When the 10 O atoms (those within 4 Å of the defect) at an O vacancy (charge 0; the missing O was bonded to 3 In and 1 Ga; nearest metals Ga at 1.5 Å, In at 2.0 Å, In at 2.4 Å, In at 2.5 Å and Ga at 3.5 Å) in amorphous In-Ga oxide (In:Ga = 1:1) is calculated with r²SCAN (remark: not checked against measurements; a learned potential made the glass), the site-averaged initial-state O 1s CLBE shift relative to the same sites without the defect is 0.02 eV.